r2SCAN run on CaPtIn (space group Pnma, orthorhombic) finished: Ca-site Vzz = 1.54 ×10²¹ V/m², electric field gradient asymmetry η at the calcium nucleus = 0.03, unsigned quadrupole coupling constant (QCC) of Ca = 1.52 MHz, highest Ca NQR frequency = 0.325 MHz, In-site Vzz = -8.36 ×10²¹ V/m², electric field gradient asymmetry η at the indium nucleus = 0.33
r2SCAN run on Ca2SnMoO6 (space group P21/c) finished: hole effective density of states (Nv) at 300 K = 4.5e+20 cm⁻³, VB1–VB2 splitting in the spin channel of the VBM = 0.00 eV, energy distance to the opposite-spin VBM = 2.93 eV
r²SCAN+rVV10 shifted to the HSE06 gap run on K2CdZnCl6 (space group R-3, rhombohedral) finished: index of refraction at 589 nm for light polarized perpendicular to the c-axis = 1.82, refractive index n in the crystallographic c direction at λ = 589 nm = 1.81
r2SCAN run on Sm2TbYN4 (space group P2/m, monoclinic) finished: n-type DOS effective mass = 0.50 m₀, NC (300 K) = 8.9e+18 cm⁻³, energy separation to the next conduction band = 0.00 eV, effective hole mass = 0.49 m₀, density-of-states mass md* for holes = 1.1 m₀, hole effective density of states (Nv) at 300 K = 2.8e+19 cm⁻³
r²SCAN+rVV10 run on C13H22O (space group P-1, triclinic) finished: C 2p electron count per atom (filled states) = 2.9, DOS-weighted average of E − E_VBM over occupied C 2p states = -4.42 eV, H 1s electron count per atom (filled states) = 0.7, DOS-weighted average of E − E_VBM over occupied H 1s states = -4.40 eV, O 2p electron count per atom (filled states) = 4.7, DOS-weighted average of E − E_VBM over occupied O 2p states = -3.01 eV
HSE06 run on C14H12ClNO (space group Pc, monoclinic) finished: theoretical E_gap = 3.34 eV
r2SCAN run on YNiAuIn (space group F-43m, cubic) finished: unscreened Drude plasma energy = 5.56 eV, lowest plasmon frequency = 12.76 eV, localized surface plasmon resonance quality factor −ε1/ε2 at 633 nm = 0.71, fraction of incident sunlight absorbed by an opaque specimen = 35 %, VLT (10 nm film) = 40 %, mean imaginary dielectric constant ε₂ due to interband transitions at wavelengths of 800 to 2500 nm = 33
r²SCAN+rVV10 run on Sr2AlSnSe5 (space group Cmc21, orthorhombic) finished: mean Bader effective charge QB of Sr = 1.52 e, mean Bader effective charge QB of Al = 2.21 e, mean Bader effective charge QB of Sn = 1.10 e, mean Bader effective charge QB of Se = -1.27 e
r2SCAN run on manganese aluminum (space group Pmma, orthorhombic) finished: slope of ln(magnetic moment) vs. ln(volume) = 1.07, bulk modulus B = 91.4 GPa
r²SCAN+rVV10 run on Er6MnBi2 (space group P-62m) finished: DOS at the Fermi level = 0.38 per eV per atom
r2SCAN run on CsRb2Ga3F12 (space group R-3m, rhombohedral) finished: E_form = -3.00 eV/atom
r2SCAN run on Sr2MgIr4Sn3 (space group P-4m2, tetragonal) finished: spectral width of the hyperbolic regime = 0.00 eV, mean imaginary dielectric constant ε₂ due to interband transitions at wavelengths of 800 to 2500 nm = 33
r²SCAN+rVV10 run on AgScNpSe4 (space group Imma, orthorhombic) finished: theoretical E_gap = 1.04 eV
r2SCAN run on VCrMnSi (space group F-43m) finished: ε2 at 3 eV excluding the intraband (Drude) term = 29, ε2 at 5 eV excluding the intraband (Drude) term = 11
r²SCAN+rVV10 run on HgSnAs2 (space group I-42d, tetragonal) finished: ε2 at 3 eV excluding the intraband (Drude) term = 12, ε2 at 5 eV excluding the intraband (Drude) term = 10
r2SCAN run on Ba8W3Re2O24 (space group R-3m, rhombohedral) finished: Re-site Vzz = 7.32 ×10²¹ V/m², electric field gradient asymmetry η at the rhenium nucleus = 0.00, unsigned quadrupole coupling constant (QCC) of Re = 343 MHz, highest Re NQR frequency = 103 MHz
r2SCAN run on PdCu6Au (space group P-6m2) finished: ε2 at 3 eV excluding the intraband (Drude) term = 8.6, ε2 at 5 eV excluding the intraband (Drude) term = 5.2
r²SCAN + spin-orbit coupling run on Ba3SrNb2O9 (space group P63/mmc, hexagonal) finished: valence-band spin splitting = 0.00 meV, valence-band spin-splitting coefficient α = 0.00 eV Å, SOC-induced conduction-band spin splitting = 0.00 meV, conduction band spin splitting parameter αc = 0.00 eV Å
r2SCAN run on MnFe2Ru (space group F-43m, cubic) finished: Mn 3d electron count per atom (filled states) = 5.6, barycentre of the filled part of the Mn 3d band referenced to the Fermi energy = -2.60 eV, Fe 3d electron count per atom (filled states) = 6.6, barycentre of the filled part of the Fe 3d band referenced to the Fermi energy = -2.85 eV, Ru 4d electron count per atom (filled states) = 7.5, barycentre of the filled part of the Ru 4d band referenced to the Fermi energy = -2.84 eV
r2SCAN run on MgPd2P (space group Pnma) finished: intensity reflection coefficient at 450 nm = 44 %, intensity reflection coefficient at 550 nm = 47 %, intensity reflection coefficient at 633 nm = 47 %, intensity reflection coefficient at 650 nm = 48 %
r²SCAN+rVV10 run on C12H14Cl2N2OS (space group P-1, triclinic) finished: minimum C–Cl interatomic distance = 1.73 Å
r2SCAN run on Ce5Sm3N8 (space group R-3m, rhombohedral) finished: net moment μ_net not counting the samarium 4f electrons = 0.00 μB per formula unit
r²SCAN+U run on double perovskite BaYMn2O6 (space group C2/m, monoclinic) finished: theoretical E_gap = 0.00 eV
r²SCAN+U run on Li5Ni4AlO10 (space group P1) finished: energy above hull (E_hull) = 4 meV atom⁻¹, density ρ = 4.57 g/cm³